DFT results

amorphous SiO2 surface with an OH density of 4.1 nm⁻², reaction O-[C3H9Si]* + AlEt3 → O-AlEt2* + [C3H9Si]Et (AlEt3 = triethylaluminium) at a full inhibitor layer of (dimethylamino)trimethylsilane (bound by SiMe3(NMe2) + H* → SiC3H9* + C2H7N; 2.8 per nm²), less one molecule per cell,, cell footprint 1.45 nm², gas pressure set to 10 Pa | transition-state theory on r2SCAN+rVV10 (remark: not checked against measurements; one patch of a glass that a learned potential made; the slab has a lower form; with estimated vibrations) | log10 of the site-normalized net reaction rate in s⁻¹ at 150 °C, with competing channels neglected -17.0 | log10 of the site-normalized net reaction rate in s⁻¹ at 250 °C, with competing channels neglected -14.2 | log10 of the site-normalized net reaction rate in s⁻¹ at 350 °C, with competing channels neglected -12.3